monoclinic Gd2GeO5 [P21/c, No. 14] | DFT-r2SCAN (remark: the magnetic order is undecided) | net magnetization: 0.00 μ_B/atom
hexagonal Bi2O9Si3 [P63/m, No. 176] | DFT-r2SCAN | net magnetization: 0.00 μ_B/atom
zinc-blende InSb [F-43m] | r2SCANh | net magnetization: 0.00 μ_B/atom
orthorhombic HfIr3Mg2 [Cmmm, No. 65] | DFT-r2SCAN | net magnetization: 0.00 μ_B/atom